Calculated properties

Compound & Symmetry & System & Theory & Remark & Result & observed \\
\hline
hexagonal graphite (C) & - & neutral $\mathrm{V_{C}}$ defect (site 1 of 2), 36-atom cell & SCC-DFTB+LJ (tight binding) & - & net spin moment of the cell 1.931 μB; largest spin moment on one atom 0.424 μB & - \\
InGa$_5$AsSb$_5$ & Cm & - & r2SCAN & - & density 5.517 g/cm³; mean distance to the nearest neighbour 2.609 Å; lattice constant a 18.84 Å; lattice constant b 4.337 Å; lattice constant c 8.687 Å; β of the conventional cell 103.3 ° & - \\
Cd$_3$CoSe$_2$S$_2$ & Amm2 & - & PBE & - & mean distance from Se to its 4 nearest neighbours 2.609 Å & - \\
YSc$_2$InN$_4$ & R3m & neutral $\mathrm{V_{N}}$ defect (next to 3 In and 3 Y), 32-atom cell, from the pure elements & PBE & - & formation energy 1.9 eV & - \\
4H-SiC(10-10) surface & P6$_3$mc & 5.4 Å film, hydrogen-capped & HSE06@PBE & - & computed band gap 4.2 eV & bulk SiC (4H, P63mc): band gap = 3.26 eV (below 5 K) \\
Sc$_4$In$_3$N$_7$ & C2/m & neutral $\mathrm{V_{In}}$ defect (site 2 of 2), 28-atom cell, from the pure elements & r2SCAN & - & formation energy 5.2 eV & - \\
ordered Hf$_{0.5}$Zr$_{0.5}$C & P4/mmm & - & r2SCAN & - & density 9.542 g/cm³; mean distance to the nearest neighbour 2.338 Å; mean distance from Hf to its 6 nearest neighbours 2.338 Å; mean distance from Zr to its 6 nearest neighbours 2.338 Å & - \\
NaIn & Fd-3m & (001) surface, 7.4 Å film & LDA & doubtful: it includes the strain energy of another functional's geometry & surface energy 0.6 J/m2 & - \\